r2SCAN run on V2RuSi2 (P4/mbm) finished: energy of formation = -0.48 eV per atom
SevenNet-l3i5 (machine-learned potential) run on Ba2CaTaO6 (C2/m) finished: energy of formation = -2.81 eV per atom
mBEEF run on BaCF (C2/m) (remark: doubtful: it includes the strain energy of another functional's geometry) finished: energy of formation = -2.20 eV per atom
PET-OMAD-S (machine-learned potential) run on Pb₃Sn₃Se₂Te₄ (C2/m) finished: energy of formation = -0.37 eV per atom
PBEsol run on La₂Pd₆Al (R3̄m) finished: energy of formation = -0.84 eV per atom
HSE06 run on Ir₂PdGa₃ (P4/mmm) (remark: doubtful: it includes the strain energy of another functional's geometry) finished: energy of formation = -0.64 eV per atom
PBEsol run on B4AlSb2PAs2 (Imm2) finished: energy of formation = 0.14 eV per atom
rVV10 run on UNI (P4/nmm), 2D form, 1 layer finished: energy of formation = -1.55 eV per atom
HSE06 run on Li3AcBi2 (P-3m1) finished: energy of formation = -0.88 eV per atom
HSE06 run on Tl2Cu2SnSe4 (Fmm2) finished: energy of formation = -0.40 eV per atom
LDA run on HfCoSi (P4/nmm) (remark: doubtful: it includes the strain energy of another functional's geometry) finished: energy of formation = -0.90 eV per atom
PBEsol run on RhSbS (P2₁3) finished: energy of formation = -0.65 eV per atom
WC run on CaAs₂ (P2₁/m) (remark: doubtful: it includes the strain energy of another functional's geometry) finished: energy of formation = -0.75 eV per atom
OFR2 run on TiNi3Zn2 (P4/mmm) (remark: doubtful: it includes the strain energy of another functional's geometry) finished: energy of formation = -0.30 eV per atom
optB88-vdW run on NbTi₂Te₂Se₄ (C2/m) (remark: doubtful: it includes the strain energy of another functional's geometry) finished: energy of formation = -0.94 eV per atom
r2SCAN+rVV10 run on GeSbSe (C2/m), 2D form, 1 layer (remark: doubtful: it includes the strain energy of another functional's geometry) finished: energy of formation = 0.02 eV per atom
SG4 run on Pt3S2Se2Te2 (Cm) (remark: doubtful: it includes the strain energy of another functional's geometry) finished: energy of formation = -0.37 eV per atom
vdW-DF2 run on VCr₇ (I4/mmm) (remark: doubtful: it includes the strain energy of another functional's geometry) finished: energy of formation = 0.01 eV per atom
HSE06 run on Ti₂CAs (R3̄m) (remark: doubtful: it includes the strain energy of another functional's geometry) finished: energy of formation = -0.94 eV per atom
MACE-MPA-0 (machine-learned potential) run on PdAuBi₄ (P2₁/c) finished: energy of formation = -0.14 eV per atom
PBEsol run on In₃Bi₃Se₃S₅ (P1) finished: energy of formation = -0.38 eV per atom
HSE06 run on Pt₂NiCu₃ (C2/m) (remark: doubtful: it includes the strain energy of another functional's geometry) finished: energy of formation = -0.14 eV per atom
PET-MAD-S 1.6 (machine-learned potential) run on MgLuScB6 (P-6m2) finished: energy of formation = -0.64 eV per atom
r2SCAN run on BaMoWO6 (P312) finished: energy of formation = -2.50 eV per atom